Task: estimate the HSE06 result for Ge on Zr's site next to Nb on Zr's site in monoclinic ZrO2 (space group P21/c) (charge 0, spin 1/2, about C1 symmetry, nucleus: Zr with 7 O at 2.05 to 2.28 Å, 3.65 Å from the atom with the most spin) (remark: hardly checked against measurements for such a metal; this charge is never the stable one; the isotropic part is numerically unsure by about 3 MHz; the isotropic part lacks core polarization).
Answer: A(⁹¹Zr) principal value (smallest in magnitude) -5.45 MHz, ⁹¹Zr principal hyperfine coupling constant of intermediate magnitude -6.07 MHz and ⁹¹Zr hyperfine interaction tensor eigenvalue of greatest magnitude -10.1 MHz

Q: What does HSE06 give for Y on Zr's site next to Y on Zr's site in HfZrO4 (space group Pc) (polar orthorhombic phase, Hf and Zr in alternate (001) planes, charge -1, spin 1/2, about C1 symmetry, nucleus: Zr with 7 O at 1.98 to 2.27 Å, 3.09 Å from the atom with the most spin) (remark: this charge is never the stable one; the isotropic part is numerically unsure by about 3 MHz; the isotropic part lacks core polarization)?
A: The A(⁹¹Zr) principal value (smallest in magnitude) is 2.30 MHz, the ⁹¹Zr principal hyperfine coupling constant of intermediate magnitude is 2.91 MHz and the ⁹¹Zr hyperfine interaction tensor eigenvalue of greatest magnitude is 3.09 MHz.

Task: estimate the HSE06 result for a complex of N incorporated on the O sublattice and N incorporated on the O sublattice (NO–NO) in zircon (ZrSiO₄) (charge -1, spin 1/2, about C1 symmetry, nucleus: Zr with 2 N at 2.04 to 2.26 Å and 6 O at 2.17 to 2.38 Å, 2.26 Å from the atom with the most spin) (remark: this charge is never the stable one; the isotropic part is numerically unsure by about 3 MHz; the isotropic part lacks core polarization).
Answer: A(⁹¹Zr) principal value (smallest in magnitude) 9.52 MHz, ⁹¹Zr principal hyperfine coupling constant of intermediate magnitude 10.1 MHz and ⁹¹Zr hyperfine interaction tensor eigenvalue of greatest magnitude 11.3 MHz

Task: estimate the HSE06 result for a complex of Ca incorporated on the Al sublattice and Zr incorporated on the Al sublattice (CaAl–ZrAl) in AlN (charge -1, spin 1/2, about Cs symmetry, nucleus: Zr with 5 N at 2.07 to 2.73 Å, part of the defect and with the most spin) (remark: hardly checked against measurements for such a metal; much of the isotropic part may be the PAW potential's error; the isotropic part is numerically unsure by about 3 MHz; the orbital term is left out, and may be large; the isotropic part lacks core polarization).
Answer: A(⁹¹Zr) principal value (smallest in magnitude) 18.4 MHz, ⁹¹Zr principal hyperfine coupling constant of intermediate magnitude 43.7 MHz and ⁹¹Zr hyperfine interaction tensor eigenvalue of greatest magnitude 65.4 MHz

Q: What does HSE06 give for Ba on Hf's site next to Zr on Hf's site in monoclinic HfO2 (space group P21/c) (charge -1, spin 1/2, about C1 symmetry, nucleus: Zr with 7 O at 1.93 to 2.28 Å, part of the defect, 4.68 Å from the atom with the most spin) (remark: this charge is never the stable one; the isotropic part is numerically unsure by about 3 MHz; the isotropic part lacks core polarization)?
A: The A(⁹¹Zr) principal value (smallest in magnitude) is -0.02 MHz, the ⁹¹Zr principal hyperfine coupling constant of intermediate magnitude is 0.20 MHz and the ⁹¹Zr hyperfine interaction tensor eigenvalue of greatest magnitude is 0.24 MHz.

Q: What does HSE06 give for a complex of Mg incorporated on the Al sublattice and Zr incorporated on the Al sublattice (MgAl–ZrAl) in α-Al₂O₃ (space group #167) (charge +1, spin 1/2, about C1 symmetry, nucleus: Zr with 6 O at 1.98 to 2.18 Å, part of the defect, 4.33 Å from the atom with the most spin) (remark: the isotropic part is numerically unsure by about 3 MHz; the isotropic part lacks core polarization)?
A: The A(⁹¹Zr) principal value (smallest in magnitude) is -0.19 MHz, the ⁹¹Zr principal hyperfine coupling constant of intermediate magnitude is -0.24 MHz and the ⁹¹Zr hyperfine interaction tensor eigenvalue of greatest magnitude is -1.19 MHz.

Q: What does HSE06 give for a complex of Zr incorporated on the La sublattice and a vacancy on the O sublattice (ZrLa–VO) in A-La₂O₃ (charge 0, spin 1/2, on the O site with 4 La at a mean 2.39 Å, about Cs symmetry, nucleus: Zr with 4 O at 2.06 to 2.24 Å, part of the defect and with the most spin) (remark: hardly checked against measurements for such a metal; this charge is never the stable one; the isotropic part is numerically unsure by about 3 MHz; the isotropic part lacks core polarization)?
A: The A(⁹¹Zr) principal value (smallest in magnitude) is 57.0 MHz, the ⁹¹Zr principal hyperfine coupling constant of intermediate magnitude is 68.6 MHz and the ⁹¹Zr hyperfine interaction tensor eigenvalue of greatest magnitude is 71.7 MHz.